r2SCAN gives the point defect Sb_In in bixbyite indium oxide (Ia-3) (lattice site of multiplicity 8 and Wyckoff letter a, bonded to 6 O, bond lengths averaging 2.18 Å) a distance from the Sb atom to its nearest neighbour, O (charge +2) of 2.01 Å and a displacement of the Sb atom from the lattice site (charge +2) of 0.01 Å.

transition-state theory on HSE06-D3(BJ)//r2SCAN+rVV10 gives the reaction O-[C5H15N2Si]* + MoO2Cl2 → O-MoOCl2(O[C5H15N2Si])* at a full inhibitor layer of tris(dimethylamino)(methyl)silane (bound by SiMe(NMe2)3 + H* → SiC5H15N2* + C2H7N; 1.4 per nm²) on amorphous SiO2 with 4.1 OH/nm² (cell footprint 1.45 nm², gas pressure set to 10 Pa) (remark: not checked against measurements; a higher saddle may lie on the way; an unconfirmed saddle; one patch of a glass that a learned potential made; other bonds change too; the slab has a lower form; with estimated vibrations) a log10 of the rate constant of the reaction from the adsorbed state in s⁻¹ (400 °C) of 7.8.

HSE06 on r2SCAN+rVV10 geometries gives anatase TiO2:Er (2 Er replacing Ti, 1 O vacancy, 12-formula-unit cell) (lowest in energy of the arrangements tried, cell shape and volume relaxed) (remark: the same calculation in r2SCAN+rVV10 missed its lab check; the rutile cell can't hold a distortion that may lower it; these methods wrongly put other TiO2 phases below rutile) an energy relative to the rutile phase of -98.0 meV per formula unit.

transition-state theory on r2SCAN+rVV10 predicts that one He atom in amorphous-phase Nb2O5 (passing through a ring of 5 Nb and 5 O at one periodic cell's bottleneck, centred 2.15 Å from the nearest atom of the undisturbed structure, closest contact 2.26 Å between He of the gas and O of the glass) (remark: not checked against measurements; a learned potential made the glass; uncertain by an order of magnitude or more; a real film may be far more permeable) has a log10 of the permeability in mol/(m s Pa) (that cell's, dilute gas, 25 °C) of -19.4, a log10 of the permeability in mol/(m s Pa) (that cell's, dilute gas, 200 °C) of -17.1 and a log10 of the permeability in mol/(m s Pa) (that cell's, dilute gas, 400 °C) of -16.0.

r2SCAN-D4//ωB97X-D3(BJ) predicts that the H⁻ + Se(NH2)⁺ ion-pair channel of gas-phase SeH(NH2) under electron impact (remark: not checked against measurements) has a thermochemical threshold energy at 0 K of 10.64 eV.

LAK + Boltzmann transport with a constant relaxation time predicts that Ba (barium) (Cmcm) (r2SCAN cell and atomic positions, with b > c > a) (remark: the same calculation in r2SCAN missed its lab check on Hall coefficients for a constant mean free path; the structure isn't fully relaxed; the lattice has imaginary phonons at 295 K in one or more functionals) has an ordinary weak-field Hall coefficient at 295 K (negative if electron-like) (field along a) of 4.46 ×10⁻¹⁰ m³/C, an ordinary weak-field Hall coefficient at 295 K (negative if electron-like) (field along b) of 4.87 ×10⁻¹⁰ m³/C, an ordinary weak-field Hall coefficient at 295 K (negative if electron-like) (field along c) of 26.2 ×10⁻¹⁰ m³/C and an ordinary weak-field Hall coefficient at 295 K (negative if electron-like) (averaged over directions) of 11.8 ×10⁻¹⁰ m³/C.

LAK with a full core hole on r2SCAN geometries predicts that an O atom (neighbours Ga at 1.82 Å (which has 4 O), Ga at 1.87 Å (6 O), In at 2.20 Å (6 O)) in a-InGaZnO (In:Ga:Zn = 2:1:1) (pristine, quenched model 4, 1 eV broadening, energies calibrated against the measured ZnO peak) (remark: such values missed their lab check; a learned potential made the glass) has an onset of the O K-edge absorption (where the cross-section reaches 0.25 Mb) of 532.51 eV, a centroid of the O K-edge absorption (over 528 to 548 eV) of 539.04 eV, a peak energy of the O K-edge absorption (1st of 3 peaks) of 534.6 eV, a peak energy of the O K-edge absorption (2nd of 3 peaks) of 538.3 eV and a peak energy of the O K-edge absorption (3rd of 3 peaks) of 540.7 eV.

CCSD(T)//PBE0-D3(BJ) predicts that the gas-phase reaction GaH2Cl → GaH + HCl (remark: not checked against measurements) has a reaction enthalpy at 298 K of 175.2 kJ/mol.